Computed values

Formula, Space group, System, Functional, Remark, Result
GaAl4N5(100), I-4, slab thickness = 13.9 Å, LAK, -, electron affinity (EA) 4.62 eV
Ga2Al2N3P, Cmm2, "neutral Al_Ga, 32-atom host supercell, chemical potentials taken from the elemental phases", r2SCAN meta-GGA, -, energy of formation -1.38 eV
Pt2Al3, P-3m1, "Nb_Al (6-fold site), 1-in-18 replacement", DFT (PBEsol), -, density of electronic states g(E) within roughly 0.4 eV on either side of the Fermi level 0.272 states/eV per atom
Sc3Zr5N8, R-3m, -, r2SCAN meta-GGA, -, lattice parameter a 6.435 angstrom; unit cell dimension c 15.78 angstrom
BaCa3Sn2Sb4, C2, -, r2SCAN meta-GGA, doubtful: it includes the strain energy of another functional's geometry, energy relative to the composition-weighted average of Ba2SnSb2 and Ca2SnSb2 in their Immm forms 27.35 meV atom⁻¹
Sr2YRh4Sb3, P-4m2, "neutral V_Sr, periodic cell with 30 atoms", r2SCAN meta-GGA, -, mean radial displacement of the defect's first coordination shell (positive outward) -0.020 angstrom; maximum host-atom displacement 0.245 angstrom
BaSrCuGe, -, "film with its surfaces parallel to the (11-20) planes, ~9 Å thick, indexed on the ordered crystal's axes, outermost Ba replaced by Li", HSE06 hybrid DFT, -, density of electronic states g(E) within roughly 0.2 eV on either side of the Fermi level 0.345 states/eV per atom; degree of spin polarisation around EF 4.52 %; maximum atom-resolved spin moment 0.024 μ_B
rhombohedral CdSnO3, -, "Lu_Sn, 1-in-8 replacement", r2SCAN meta-GGA, -, total magnetization of the cell 1 μ_B; maximum atom-resolved spin moment 0.092 μ_B